MACE-MPA-0 (machine-learned potential) predicts that Ca$_{6}$HfS$_{8}$ (No. 225) has a lowest zone-center optical phonon frequency (negative if imaginary) of 86.32 cm^-1.